Q: What does MACE-MPA-0 (machine-learned potential) give for a nanosheet of Ge1 S1 Se1 (remark: without LO-TO splitting)?
A: The highest optical phonon frequency at Γ is 304 cm^-1.

Task: estimate the PBEsol result for Sr2ScNbO6 (space group Pmm2) (on the lattice of Ba2ScNbO6) (remark: without LO-TO splitting).
Answer: highest optical phonon frequency at Γ 730 cm^-1